{"compound": "(100) AgAl5 surface", "space_group": "C2/m, monoclinic", "system": "t_film = 21.2 Å", "method": "EAM (force field)", "specific surface energy [J m⁻²]": 0.98}
{"compound": "AlN", "space_group": "F-43m", "system": "(110) surface, 9.3 Å film", "method": "MACE-MPA-0+D3(BJ) (machine-learned potential)", "specific surface energy [J m⁻²]": 2.65}
{"compound": "(11-20) ordered Sn0.25Si0.75C surface", "space_group": "P3m1, trigonal", "system": "t_film = 6.4 Å", "method": "GGA-PBEsol", "specific surface energy [J m⁻²]": 2.20}
{"compound": "BiSb3Se2Te4", "space_group": "Cm", "system": "(010) surface, 4.2 Å film", "method": "GGA-PBE", "specific surface energy [J m⁻²]": 0.14}
{"compound": "rutile HfO2", "space_group": "P42/mnm", "system": "(001) surface, 8.0 Å film", "method": "vdW-DF-C09", "remark": "doubtful: it includes the strain energy of another functional's geometry", "specific surface energy [J m⁻²]": 2.41}
{"compound": "(100) FeB-type hafnium monosilicide surface", "system": "t_film = 17.0 Å", "method": "GGA-PBE", "remark": "doubtful: it includes the strain energy of another functional's geometry", "specific surface energy [J m⁻²]": 2.51}
{"compound": "(0001) rhombohedral elemental antimony surface", "space_group": "R-3m, rhombohedral", "system": "t_film = 14.7 Å", "method": "PBE+D3(BJ)", "specific surface energy [J m⁻²]": 0.44}
{"compound": "(010) orthorhombic PdSn surface", "system": "t_film = 6.0 Å", "method": "GGA-PBE", "specific surface energy [J m⁻²]": 0.95}